First-principles data

At the r2SCAN ΔSCF on r2SCAN+rVV10 geometries level, a C atom (in C6H16NSi; bonded to H, N and 2 C; one of 2 alike) of reacted SiH3(NiPr2) (split into C6H16NSi (on O) and H (on Si)) on amorphous SiO2 with 4.1 OH groups/nm² (adsorbed at an areal density of 0.69/nm²) (remark: not checked against measurements; one small patch, and a learned potential made the glass; the surface is metastable, as it has a lower form; other products may be lower) shows a core-level C 1s binding-energy shift (relative to C bonded to H, N and 2 C in gaseous SiH3(NiPr2)) of 0.18 eV. According to r2SCAN ΔSCF on r2SCAN+rVV10 geometries, a C atom (in C8H11O2Si; bonded to H and 2 C; one of 5 alike) of the adsorbed product of the step O-H* + SiPh(OMe)3 → O-SiPh(OMe)2* + MeOH on hydroxylated (0001) surface of α-Al2O3 with a bridging OH density of 15.3 nm⁻² (adsorbed at an areal density of 0.73/nm²) (remark: not checked against measurements; the product may have lower forms) has a core-level C 1s binding-energy shift (relative to C bonded to H and 2 C in gaseous SiPh(OMe)3, a mean over 2 such atoms) of -0.76 eV, an initial-state part of the C 1s shift (relative to C bonded to H and 2 C in gaseous SiPh(OMe)3, a mean over 2 such atoms) of 0.01 eV and a final-state (screening) part of the C 1s shift (relative to C bonded to H and 2 C in gaseous SiPh(OMe)3, a mean over 2 such atoms) of -0.77 eV.